- amorphous In-Zn-O with In:Zn = 2:1, O atom (bonded to 3 In and 1 Zn; 2.52 Å from the defect) at an O vacancy holding one H (charge +1; as H on metal; the missing O was bonded to 3 In and 1 Zn; nearest metals In at 2.0 Å, Zn at 2.2 Å, In at 2.2 Å, In at 2.7 Å and Zn at 3.3 Å): LAK on r²SCAN geometries (remark: such values missed their lab check; a learned potential made the glass) quadrupole coupling C_Q of ¹⁷O 4.84 MHz